DFT results

r2SCAN predicts that Th3SbN3 (space group P42/mnm) (elements: metals) has an E$_{form}$ of the lowest-energy stoichiometric antisite pair of 6.46 eV.
r2SCAN predicts that Ni2DyP2 (space group I4/mmm, #139) has a mass per unit volume of 8.21 g/cm³, a formation energy with respect to competing phases of -11 meV/atom and an electronic density of states at the Fermi level N(E$_{F}$) of 0.30 per eV per atom.
r2SCAN+rVV10 gives the potassium terbium chloride KTbCl$_{4}$ (space group P4/nbm) (remark: or more) an effective hole mass m$_{h}$* along the direction of largest mass of 50 m0.
r2SCAN gives Pd$_{2}$GaSn$_{3}$ intermetallic (space group I-42d) an E$_{f}$ of -0.35 eV per atom.